First-principles data

r2SCAN+rVV10 run on Ca4Au3Sb in I4/mmm, no. 139 (remark: doubtful) finished: density of states within about 0.4 eV of the Fermi level = 0.425 states/eV per atom
HISS run on Zr4Co7Ge6 in Im-3m, no. 229 finished: density of states within about 0.4 eV of the Fermi level = 0.476 states/eV per atom
PBEsol run on Sc3GaO in Pm-3m, no. 221, F_O, on 1 of 7 sublattice sites finished: density of states within about 0.4 eV of the Fermi level = 0.683 states/eV per atom
LDA run on Mg2Cu3P in P63/mmc, no. 194, Au_Mg, on 1 of 12 sublattice sites finished: density of states within about 0.4 eV of the Fermi level = 0.227 states/eV per atom
MVS run on Hf2RuSi2 in P4/mbm, neutral Ru-on-Si antisite, 30-atom cell finished: density of states within about 0.4 eV of the Fermi level = 0.409 states/eV per atom
r2SCAN run on WTi2IrO8 in Cmm2 finished: density of states within about 0.4 eV of the Fermi level = 0.211 states/eV per atom
BEEF-vdW run on NbTa8 in I4/mmm, no. 139 finished: density of states within about 0.4 eV of the Fermi level = 1.385 states/eV per atom
r2SCAN run on LaNi4Cu in P-6m2, Mn substituting for Cu, 1 in 6 finished: density of states within about 0.4 eV of the Fermi level = 0.763 states/eV per atom, spin polarisation near the Fermi level = -40.87 %, net spin moment of the cell = 10.11 μB, largest spin moment on one atom = 3.699 μB